Calculated properties

Compound & Symmetry & Functional & Lowest Γ-point phonon frequency excluding acoustic modes (imaginary reported as negative) [cm⁻¹] \\
\hline
PbSi$_{5}$C$_{2}$ & Amm2, No. 38 & hybrid DFT (HSE06) & 74.69 \\